Calculated properties

| compound | space group | case | method | remark | result |
|---|---|---|---|---|---|
| cubic cobalt aluminide (100)/rhombohedral gallium fluoride (11-20) Schottky contact, coincidence cell 2 | - | - | r²SCAN+rVV10 with HSE06 band edges | this method failed a lab check: a barrier's change between two metals on one substrate | Schottky barrier to the conduction band 1.43 eV; Schottky barrier to the valence band 6.33 eV |
| cubic titanium nitride (100) on a tetragonal lithium hydroxide (001) substrate | - | - | r²SCAN+rVV10 | - | d_min (film–substrate) 1.81 angstrom; interface dipole 1.35 eV |
| Fm-3m YB12(100) on Fm-3m MgS(100) | - | - | r²SCAN+rVV10 | this method failed a lab check: work of separation | separation work 0.858 J/m2 |
| (1 0 0)-oriented orthorhombic Be2 Ni2 Ru1 Tm1 surface | Cmmm, orthorhombic | NM calculation | r2SCAN meta-GGA | - | surface formation energy 2.31 J/m2 |
| hexagonal tungsten diselenide (0001) on a rhombohedral antimony telluride (0001) substrate | - | - | r²SCAN+rVV10 | - | separation work 0.278 J/m2; d_min (film–substrate) 3.65 angstrom; interface dipole -0.0135 eV |
| indium(101) on top of potassium tantalate (110) | - | - | r²SCAN+rVV10 | this method failed a lab check: a work of adhesion's change between two substrates | ideal work of separation (W_sep) 0.510 J/m2; W_adh (upper limit 2 × metal surface energy) 0.509 J/m2; contact angle 90.8 degrees |
| Ca4Sn3Ge | Pmm2 | - | r2SCAN meta-GGA | - | enthalpy of formation -0.73 eV per atom |
| P3121 GaPO4(0001) on I-42d SiO2(101) | - | - | r²SCAN+rVV10 | - | d_min (film–substrate) 1.65 angstrom |
| Pmc21 ScAlN2(110) [wurtzite (10-10)] on P3221 SiO2(01-11) | - | - | r²SCAN+rVV10 with HSE06 band edges | - | barrier height for holes going from the film to the substrate 3.18 eV; barrier height for electrons going from the substrate to the film -0.473 eV |
| hexagonal boron nitride (0001) on a cubic gallium phosphide (110) substrate | - | - | r²SCAN+rVV10 | - | separation work 0.262 J/m2; d_min (film–substrate) 3.40 angstrom; interface dipole -0.240 eV |
| hexagonal Te1 Zr8 | P-6m2, hexagonal | - | r2SCAN meta-GGA | - | net magnetization 0.13 μB per atom |
| cubic Ti3AlN(100)/cubic boron nitride (100) Schottky contact, coincidence cell 2 | - | - | r²SCAN+rVV10 with HSE06 band edges | this method failed a lab check: a barrier's change between two metals on one substrate | Schottky barrier to the conduction band 2.30 eV; Schottky barrier to the valence band 3.49 eV |